| Formula | Case | Theory | Remark | Result |
|---|---|---|---|---|
| amorphous indium gallium zinc oxide with an atomic ratio of In:Ga:Zn = 3:1:1 | In atom (bonded to 6 O; 3.14 Å from the defect) at interstitial H (charge -1; as H on metal; nearest metals In at 1.8 Å, Ga at 1.8 Å, In at 3.1 Å, Ga at 3.1 Å and In at 3.4 Å) | r2SCAN | such values missed their lab check, which had only other elements; a learned potential made the glass; usually not the lowest form at this charge | quadrupole coupling C_Q of ¹¹⁵In -317 MHz; field-gradient asymmetry η 0.41 |
| amorphous indium gallium zinc oxide with an atomic ratio of In:Ga:Zn = 2:1:1 | In atom (bonded to 5 O; to 6 O without the defect; 2.68 Å from the defect) at an O vacancy (charge +2; the missing O was bonded to 1 In, 2 Ga and 1 Zn; nearest metals Ga at 2.1 Å, Ga at 2.2 Å, In at 2.7 Å, Ga at 3.0 Å and Zn at 3.1 Å) | HSE06 on r2SCAN geometries | such values missed their lab check, which had only other elements; a learned potential made the glass; includes a lasting rearrangement of the glass | quadrupole coupling C_Q of ¹¹⁵In 284 MHz |
| amorphous InGaZnO<sub>4</sub> with a low mass density of 5.24 g cm⁻³ | In atom (bonded to 6 O; 3.39 Å from the defect) at an O vacancy holding one H (charge -1; as H on metal; the missing O was bonded to 2 Ga and 1 Zn; nearest metals Ga at 1.4 Å, Ga at 1.4 Å, Zn at 1.9 Å, Ga at 3.8 Å and In at 3.8 Å) | HSE06 on r2SCAN geometries | such values missed their lab check, which had only other elements; a learned potential made the glass; metals trap two of the electrons, and in HSE06 such forms are almost never as stable as charge +1 | quadrupole coupling C_Q of ¹¹⁵In -134 MHz |
| In-Ga-O in the amorphous phase (In:Ga at. ratio 2:1) | In atom (bonded to 5 O; 3.47 Å from the defect) at interstitial H (charge -1; as H on metal; nearest metals In at 1.8 Å, In at 2.2 Å, In at 2.5 Å, In at 3.0 Å and In at 3.2 Å) | r2SCAN | such values missed their lab check, which had only other elements; a learned potential made the glass; usually not the lowest form at this charge; includes a lasting rearrangement of the glass | quadrupole coupling C_Q of ¹¹⁵In 290 MHz; field-gradient asymmetry η 0.74 |
| amorphous In-Ga oxide (In:Ga = 3:1) | In atom (bonded to 5 O at 2.09 to 2.24 Å), defect-free, quenched sample 2 | r2SCAN | such values missed their lab check, which had only other elements; a learned potential made the glass | quadrupole coupling C_Q of ¹¹⁵In 257 MHz; field-gradient asymmetry η 0.32 |
| amorphous indium gallium zinc oxide with an atomic ratio of In:Ga:Zn = 2:1:2 | In atom (bonded to 6 O at 2.09 to 2.31 Å), pristine, quenched model 1 | r2SCAN with semicore states | such values missed their lab check, which had only other elements; a learned potential made the glass | quadrupole coupling C_Q of ¹¹⁵In 181 MHz |
| amorphous indium gallium zinc oxide with an atomic ratio of In:Ga:Zn = 4:2:3 | In atom (bonded to 6 O at 2.13 to 2.53 Å), pristine, quenched model 3 | r2SCAN with semicore states | such values missed their lab check, which had only other elements; a learned potential made the glass | quadrupole coupling C_Q of ¹¹⁵In -200 MHz |
| amorphous indium gallium zinc oxide with an atomic ratio of In:Ga:Zn = 1:3:2 | In atom (bonded to 5 O at 2.06 to 2.55 Å), pristine, quenched model 3 | LAK on r2SCAN geometries | such values missed their lab check, which had only other elements; a learned potential made the glass; the sign means little, as η is near 1 | quadrupole coupling C_Q of ¹¹⁵In 240 MHz |
| amorphous indium gallium zinc oxide with an atomic ratio of In:Ga:Zn = 4:1:1 | In atom (bonded to 5 O; 3.65 Å from the defect) at interstitial H (charge -1; as a hydroxyl; nearest metals In at 2.4 Å, Zn at 2.5 Å, In at 2.5 Å, In at 2.8 Å and In at 2.9 Å) | HSE06 on r2SCAN geometries | such values missed their lab check, which had only other elements; a learned potential made the glass; metals trap two of the electrons, and in HSE06 such forms are almost never as stable as charge +1; includes a lasting rearrangement of the glass | quadrupole coupling C_Q of ¹¹⁵In 260 MHz |
| amorphous indium gallium zinc oxide with an atomic ratio of In:Ga:Zn = 3:1:2 | In atom (bonded to 6 O at 2.11 to 2.26 Å), pristine, quenched model 7 | r2SCAN with semicore states | such values missed their lab check, which had only other elements; a learned potential made the glass | quadrupole coupling C_Q of ¹¹⁵In 178 MHz |
| In-Zn-O in the amorphous phase (In:Zn at. ratio 2:1) | In atom (bonded to 6 O at 2.12 to 2.41 Å), pristine, quenched model 1 | HSE06 on r2SCAN geometries | such values missed their lab check, which had only other elements; a learned potential made the glass | quadrupole coupling C_Q of ¹¹⁵In -203 MHz |
| amorphous indium gallium zinc oxide with an atomic ratio of In:Ga:Zn = 10:1:1 | In atom (bonded to 5 O; 2.44 Å from the defect) at interstitial H (charge -1; as a hydroxyl; nearest metals In at 2.4 Å, In at 2.5 Å, In at 2.5 Å, In at 2.6 Å and In at 3.1 Å) | r2SCAN | such values missed their lab check, which had only other elements; a learned potential made the glass; it may ionize in a larger cell; metals trap two of the electrons, and in HSE06 such forms are almost never as stable as charge +1; includes a lasting rearrangement of the glass | quadrupole coupling C_Q of ¹¹⁵In 231 MHz; field-gradient asymmetry η 0.89 |